DFT-PBEsol gives Ge5O6 [P21/c] a mean electron effective mass of 0.61 electron masses. DFT-PBEsol predicts that Sn2Ru3 [R-3m, #166] has a density of 10.35 g/cm³, a mean distance to the nearest neighbour of 2.682 Å, a lattice constant a of 5.547 Å, a lattice constant c of 19.54 Å and a mean distance from the Ru site to its 11 nearest neighbours of 2.745 Å. DFT-PBEsol gives Cu3Ni [Cmmm, #65] ((100) biaxial strain, ε = +2.4%) a volume of 11.4 Å³ per atom. DFT-PBEsol gives NbTa2Si6 [C222, #21] a density of states within about 0.2 eV of the Fermi level of 0.349 states/eV per atom. DFT-PBE predicts that Hg2MgCdSTe3 [Pmm2, #25] has a volume of 33.0 Å³ per atom. DFT-PBE predicts that a nanosheet of Al2SeS (remark: without LO-TO splitting) has a highest zone-center phonon frequency of 465 cm⁻¹. HSEsol gives TiHfSrBaO6 [F-43m, #216] a computed band gap of 3.98 eV. DFT-PBEsol predicts that SnSi2 [Imma, #74] has a bulk modulus of 70 GPa. PBE+D3(BJ) predicts that AlBNAs [P-6m2] has a volume of 16.3 Å³ per atom. DFT (LDA) gives corundum V2O3 [R-3c] (on the lattice of Cr2O3) a net magnetic moment of 0.00 μB per atom. DFT-PBEsol predicts that HfSnO4 [Cmmm] (at 2.5 GPa) has a longest distance from Hf to its first shell of neighbours of 2.070 Å and a change in volume of -1.171 %. DFT (LDA) predicts that Sb3AsSe3 [R3m, #160] (+2.4% uniaxial strain parallel to [1-100]) has an energy relative to the unstrained cell of 1.102 meV/atom and a uniaxial stress, positive in tension of 0.552 GPa. DFT-PBE predicts that Ca2OTe [R-3m, #166] has a volume of 22.3 Å³ per atom. DFT-PBE predicts that NiPdPtFe [Pmmm, #47] ((001) biaxial strain, ε = -2.4%) has a volume of 13.4 Å³ per atom. DFT-r2SCAN gives NbTaNa2O6 [R3, #146] ((0001) biaxial strain, ε = +1%) an energy relative to the unstrained cell of 1.807 meV/atom and a mean in-plane stress, positive in tension of 2.474 GPa. r2SCAN0 gives VInCs4P4 [I222, #23] (remark: doubtful: the step to a band edge, which was taken from another method's bands, may not hold here) a computed band gap of 2.21 eV.